Simulation summary

A neutral vacancy on the aluminum sublattice (site 3 of 3) in Al6PAs5 (P-4m2, #115) (48-atom cell, from the pure elements) was studied in DFT-r2SCAN (remark: doubtful: the cell, or its vacuum, may be too small for this result), where its ΔE_f equals 3.96 eV. Within DFT-PBEsol, a neutral vacancy on the manganese sublattice in MnTiF6 (manganese titanium fluoride) (Fm-3m, #225) (32-atom cell, from the pure elements) is found to have a ΔE_f of 4.48 eV. Within DFT-HSE06, a neutral Sn-on-Zn antisite (4-fold site) in Ba2AgZn3Sn4 (P-4m2) (30-atom cell, from the pure elements) (remark: doubtful: it includes the strain energy of another functional's geometry) is found to have a ΔE_f of 0.27 eV. Within DFT-r2SCAN, neutral interstitial hydrogen in ordered InAs0.25Sb0.75 (Pmm2, #25) (32-atom cell, from the pure elements) is found to have a ΔE_f of 1.50 eV. A neutral Bi vacancy (next to 3 I, 2 S and 1 Te) in a sheet of Bi2STeI2 (36-atom cell, from the pure elements) was studied in DFT-PBEsol, where its ΔE_f equals 2.17 eV. A neutral yttrium-on-cobalt antisite in YTaCo4B4 (yttrium tantalum cobalt boride) (P4/mmm, #123) (40-atom cell, from the pure elements) was studied in DFT-r2SCAN, where its ΔE_f equals 5.44 eV. Within DFT (LDA), neutral interstitial carbon in intermetallic VNi2Zn (P4/mmm, #123) (32-atom cell, from the pure elements) (remark: doubtful: it includes the strain energy of another functional's geometry) is found to have a ΔE_f of -0.29 eV. Within DFT (LDA), neutral interstitial copper in CsIrS2 (cesium iridium sulfide) (P63/mmc, #194) (32-atom cell, from the pure elements) (remark: doubtful: it includes the strain energy of another functional's geometry) is found to have a ΔE_f of 2.73 eV. A neutral vacancy on the silicon sublattice (site 7 of 9) in ordered Ge0.4375Si0.5625 (Cm, #8) (48-atom cell, Ge-rich) was studied in vdW-DF2 (remark: doubtful: it includes the strain energy of another functional's geometry), where its ΔE_f equals 2.80 eV. A neutral C vacancy (site 3 of 3) in Hf7TiC8 (C2/m) (32-atom cell, from the pure elements) was studied in PET-OMAD-S (machine-learned potential), where its ΔE_f equals 1.50 eV. A neutral vacancy on the francium sublattice (8-fold site) in Fr3LuF6 (francium lutetium fluoride) (I4/m, #87) (30-atom cell, from the pure elements) was studied in DFT-PBEsol, where its ΔE_f equals 5.52 eV. Within GAM, a neutral copper-on-indium antisite in CuIn4AlO8 (copper indium aluminum oxide) (F-43m, #216) (28-atom cell, from the pure elements) (remark: doubtful: it includes the strain energy of another functional's geometry) is found to have a ΔE_f of 1.43 eV. A neutral aluminum-on-gallium antisite (next to 4 As) in ordered Ga0.4Al0.6As0.6Sb0.4 (Imm2, #44) (30-atom cell, from the pure elements) was studied in rev-vdW-DF2 (remark: doubtful: it includes the strain energy of another functional's geometry), where its ΔE_f equals -0.44 eV. Within PET-MAD-S 1.6 (machine-learned potential), a neutral palladium-on-scandium antisite (14-fold site) in intermetallic Sc3PdAg2 (P4/mmm, #123) (24-atom cell, from the pure elements) is found to have a ΔE_f of 0.21 eV. A neutral O vacancy (3-fold site) in CuSO3 (C2/m) (30-atom cell, from the pure elements) was studied in rVV10, where its ΔE_f equals 2.22 eV. Within r²SCAN+D3(BJ), neutral interstitial lithium in Sr2ScRuO6 (strontium scandium ruthenium oxide) (R-3, #148) (30-atom cell, from the pure elements) (remark: not the ground state; doubtful: it includes the strain energy of another functional's geometry) is found to have a ΔE_f of -0.47 eV. A neutral vacancy on the rhodium sublattice (5-fold site) in YRh2As2 (yttrium rhodium arsenide) (P4/nmm, #129) (30-atom cell, from the pure elements) was studied in DFT-r2SCAN, where its ΔE_f equals 1.07 eV. Within DFT-r2SCAN, a neutral phosphorus-on-antimony antisite (site 1 of 4) in ordered In0.4Al0.6P0.2Sb0.8 (Imm2, #44) (50-atom cell, from the pure elements) is found to have a ΔE_f of -0.33 eV. Within DFT-PBEsol, a neutral vacancy on the indium sublattice (site 1 of 2) in NaScIn2Cl6 (sodium scandium indium chloride) (R3, #146) (30-atom cell, from the pure elements) is found to have a ΔE_f of 1.32 eV. A neutral palladium-on-magnesium antisite in ordered Mg0.5Zn0.5TiPd2 (R-3m, #166) (32-atom cell, from the pure elements) was studied in DFT-PBEsol, where its ΔE_f equals 0.27 eV. A neutral niobium-on-aluminum antisite (site 3 of 3) in intermetallic NbCo6Al5 (Cmmm, #65) (36-atom cell, from the pure elements) was studied in DFT-PBEsol, where its ΔE_f equals 0.94 eV. Within r²SCAN+SOC, a neutral palladium-on-magnesium antisite in intermetallic MgZrPd (P31m, #157) (27-atom cell, from the pure elements) (remark: doubtful: it includes the strain energy of another functional's geometry) is found to have a ΔE_f of -0.79 eV. Within DFT-r2SCAN, a neutral In vacancy (site 2 of 7) in In7P2Sb5 (P1) (28-atom cell, from the pure elements) is found to have a ΔE_f of 3.04 eV. Within DFT-r2SCAN, a neutral sulfur-on-tin antisite in SnCdAg2S2Se2 (C2, #5) (32-atom cell, from the pure elements) is found to have a ΔE_f of 3.49 eV.